compound, case, theory, remark, result
amorphous SiO2 surface bearing 4.1 OH groups per nm², "dichlorobis(cyclopentadienyl)hafnium adsorbed on a full inhibitor layer of bis(dimethylamino)dimethylsilane (bound by SiMe2(NMe2)2 + H* → SiC4H12N* + C2H7N; 2.1 per nm²), 1.45 nm² cell", r²SCAN+rVV10, one patch of a glass that a learned potential made; the slab has a lower form, closest approach of the molecule's H to any surface O atom 2.32 Å; h(Hf) of the precursor above the uppermost heavy atom of the unperturbed layer 1.4 Å; total Bader charge of the adsorbed molecule 0.00 e
amorphous WO3 with 4.1 OH per nm² (a model of tungsten's native oxide), "bis(ethylcyclopentadienyl)ruthenium adsorbed on a full inhibitor layer of (dimethylamino)trimethylsilane (bound by SiMe3(NMe2) + H* → SiC3H9* + C2H7N; 2.7 per nm²), 1.46 nm² cell", r²SCAN+rVV10, one patch of a glass that a learned potential made, closest approach of the molecule's H to any surface O atom 2.46 Å; h(Ru) of the precursor above the uppermost heavy atom of the unperturbed layer 1.5 Å; total Bader charge of the adsorbed molecule 0.00 e
"NH2/NH-terminated amorphous Si3N4 (4.3 NH2/nm², 4.3 NH/nm²)", "H2 adsorbed on a full inhibitor layer of methanesulfonic acid (bound by MeSO3H + NH2* → CH3SO3* + NH3; 3.4 per nm²), 1.16 nm² cell", r²SCAN+rVV10, one patch of a glass that a learned potential made; the slab has a lower form, closest approach of the molecule's H to any surface O atom 2.65 Å; total Bader charge of the adsorbed molecule 0.00 e
amorphous Ta2O5 surface bearing 4.7 OH groups per nm², "H2O adsorbed on a full inhibitor layer of acetylacetone (enol) (bound by Hacac + OH* → C5H7O2* + H2O; 3.1 per nm²), 1.27 nm² cell", r²SCAN+rVV10, one patch of a glass that a learned potential made; the slab has a lower form, closest approach of the molecule's H to any surface O atom 1.96 Å; total Bader charge of the adsorbed molecule -0.02 e